Simulation summary

Formula	Symmetry	Case	Theory	d_min(Zn–X) in bulk, X = any neighboring atom, charge state -1 [angstrom]	net charge on the zinc atom from Löwdin population analysis, for the bulk defect with total charge -1 [e]
hexagonal GaN (gallium nitride)	P6_3mc	zinc on the gallium sublattice at a threading edge dislocation with b = 1/3⟨11-20⟩, Burgers vector 1/3⟨11-20⟩, line along [0001], glide plane (1-100), core structure: 5/7 ring, one defect per 10.4 Å of line	DFT (r2SCAN)	2.02	1.50